{"formula": "H_O (one H on an O site) in amorphous In-Sn-Zn oxide with In:Sn:Zn = 4:1:1", "xc": "HISS", "remark": "a learned potential made the glass; not checked against measurements", "standard deviation over sites of the reaction energy per H of filling the vacancy from H2 gas (charge 0 when empty and +1 when filled, Fermi level at the conduction band minimum) [eV]": 0.35, "standard deviation over sites of the reaction energy per H of filling the vacancy from H2 gas (charge +2 when empty and +1 when filled, Fermi level at the conduction band minimum) [eV]": 0.51}